Calculations on SiTe2 (P2_1/c, monoclinic) with r2SCAN meta-GGA yield a shear modulus of 6 GPa and a Young's modulus of 14 GPa. With r2SCAN meta-GGA, we obtain for S3Y4Zn (I4/mmm, tetragonal) a shear modulus of 52 GPa and a Young's modulus of 130 GPa. With r2SCAN meta-GGA, we obtain for MgO5Zn4 (P2_1, monoclinic) a shear modulus of 43 GPa and a Young's modulus of 119 GPa. With r2SCAN meta-GGA, we obtain for BrCl3O2Pd4 (Imm2, orthorhombic) a shear modulus of 13 GPa and a Young's modulus of 36 GPa. Calculations on InSiTe3 (R-3, rhombohedral) with r2SCAN+rVV10 yield a shear modulus of 15 GPa and a Young's modulus of 39 GPa. Calculations on orthorhombic CrLaO3 with r2SCAN+U yield a shear modulus of 99 GPa and a Young's modulus of 252 GPa. With r2SCAN meta-GGA, we obtain for C4Hf3Ta (R-3m, rhombohedral) a shear modulus of 213 GPa and a Young's modulus of 504 GPa. Calculations on BaCaO4 (P-1, triclinic) with r2SCAN meta-GGA yield a shear modulus of 37 GPa and a Young's modulus of 96 GPa. Calculations on GaSe3Y4 (I4/mmm, tetragonal) with r2SCAN meta-GGA yield a shear modulus of 48 GPa and a Young's modulus of 119 GPa. With r2SCAN meta-GGA, we obtain for Cu2GaLi3MgSi (P-4m2, tetragonal) a shear modulus of 51 GPa and a Young's modulus of 124 GPa. Calculations on As4Ga2GeZn (I-42m, tetragonal) with r2SCAN+rVV10 yield a shear modulus of 46 GPa and a Young's modulus of 114 GPa. Calculations on GeNi2Sr (P6_3/mmc, hexagonal) with r2SCAN meta-GGA yield a shear modulus of 36 GPa and a Young's modulus of 94 GPa.